First-principles data

When a (0001)-oriented surface of hexagonal Pt3Pa (P63/mmc) (5.0 Å slab) is calculated with r2SCAN+SOC, the E_vac − EF is 4.8 eV.
When cubic ordered AlSb0.75As0.25 (P-43m) is calculated with PBE, the formation energy from the elements is -0.2 eV atom⁻¹.